Task: estimate the r²SCAN result for the Ta_{Cr} defect in chromium aluminum carbide MAX phase in P6₃/mmc, No. 194 (1-in-16 replacement) (remark: doubtful).
Answer: lattice parameter along the a axis 2.866 Å, c 12.83 Å, average nearest-neighbor distance at the 3-coordinate dopant site 2.098 Å and relative change in volume per atom 4.771 %

Q: What does r²SCAN give for the Ni_{Rh} defect (14-fold site) in tetragonal Rh₅Y₂As₂ in P4/mmm, No. 123 (1-in-20 replacement)?
A: The lattice parameter along the a axis is 4.192 Å, the c is 8.733 Å, the average nearest-neighbor distance at the 14-coordinate dopant site is 2.941 Å and the relative change in volume per atom is -0.263 %.

Q: What does r²SCAN give for the Ag_{Pd} defect (next to 3 Ni and 9 Pd) in rhombohedral NiPd₅ in R32, No. 155 (1-in-20 replacement)?
A: The lattice parameter along the a axis is 4.718 Å, the c is 13.60 Å, the average nearest-neighbor distance at the 12-coordinate dopant site is 2.759 Å and the relative change in volume per atom is 0.760 %.

Q: What does r²SCAN give for P substituting for Te (4-fold site) in Pt4AgTe8 in I-4m2 (1 in 16)?
A: The lattice parameter along the a axis is 7.962 Å, the c is 11.26 Å, the average nearest-neighbor distance at the 4-coordinate dopant site is 2.460 Å and the relative change in volume per atom is -2.656 %.